DFT results

Within r²SCAN ΔSCF on r²SCAN+rVV10 geometries, a surface Zn atom (bonded to 3 O, and to Cl of the adsorbate; level with the adsorbate-free surface's top heavy atom) beside intact adsorbed MoO2Cl2 on bare wurtzite ZnO(10-10) (coverage 0.75 per nm²) (remark: its lab check passed, but had no case like this; partly dissociated, with a bond stretched by over 18%; at best metastable, as a reacted form is lower) is found to have a Zn 2p3/2 binding energy shift relative to the substrate peak of 0.93 eV, a Zn 2p3/2 CLS in the initial-state approximation, relative to the substrate peak of 0.85 eV and a Zn 2p3/2 final-state shift vs. the substrate line of 0.08 eV.
A Zn atom (in C2H5Zn; bonded to C, and to 2 Ti of the surface) of the adsorbed product of the step ZnEt2 → ZnEt* + Et* on clean TiN(100) (adsorbate coverage of 0.86 per nm²) was studied in r²SCAN ΔSCF on r²SCAN+rVV10 geometries (remark: not checked against measurements; the product may have lower forms), where its work-function-corrected Zn 2p3/2 core-level shift relative to Zn bonded to 2 C in gaseous ZnEt2 (adsorbate-free surface Φ added) equals -4.29 eV, its initial-state part of the Zn 2p3/2 shift (relative to Zn bonded to 2 C in gaseous ZnEt2, after adding the adsorbate-free surface's work function) equals -1.46 eV and its final-state (screening) part of the Zn 2p3/2 shift (relative to Zn bonded to 2 C in gaseous ZnEt2, after adding the adsorbate-free surface's work function) equals -2.83 eV.
A Zn atom (in C2H5Zn; bonded to C, and to 3 Pt of the surface) of the adsorbed product of the step ZnEt2 → ZnEt* + Et* on Pt(111) (clean surface) (adsorbate coverage of 0.94 per nm²) was studied in RPBE ΔSCF on r²SCAN+rVV10 geometries (remark: not checked against measurements; the program warned about the relaxation's electronic state; the product may have lower forms), where its work-function-corrected Zn 2p3/2 core-level shift relative to Zn bonded to 2 C in gaseous ZnEt2 (adsorbate-free surface Φ added) equals -2.08 eV.
Within PBEsol ΔSCF on r²SCAN+rVV10 geometries, a surface Zn atom (bonded to 4 O; 2.6 Å below the adsorbate-free surface's top heavy atom) beside the adsorbed product of the step O-H* + O-AlCl2* → (O)2AlCl* + HCl (earlier: AlCl3 monomer binds at O-H and loses Cl as HCl) on non-crystalline InGaZnO4 carrying 6.9 OH per nm² of surface (adsorbate coverage of 0.86 per nm²) (remark: its lab check passed, but had no case like this; one small patch, and a learned potential made the glass; the surface is metastable, as it has a lower form; the product may have lower forms) is found to have a Zn 2p3/2 binding energy shift relative to the substrate peak of 0.00 eV.